Task: estimate the r2SCAN result for LiAmSe2 (R-3m).
Answer: interband ε2 (3 eV) 1.9 and interband ε2 (5 eV) 6.4

Task: estimate the r2SCAN+rVV10 result for ZrTi3Se8 (R-3m).
Answer: interband ε2 (0.5 eV) 2.4, interband ε2 (0.75 eV) 9.0, interband ε2 (1 eV) 9.2, interband ε2 (1.25 eV) 10, interband ε2 (1.5 eV) 24 and interband ε2 (2 eV) 8.6

Q: What does r2SCAN give for Pt2RhIn (P4/mmm)?
A: The interband ε2 (3 eV) is 14 and the interband ε2 (5 eV) is 5.9.

Q: What does r2SCAN give for Co8Ir (I4/mmm)?
A: The interband ε2 (0.5 eV) is 60, the interband ε2 (0.75 eV) is 47, the interband ε2 (1 eV) is 34, the interband ε2 (1.25 eV) is 31, the interband ε2 (1.5 eV) is 28 and the interband ε2 (2 eV) is 24.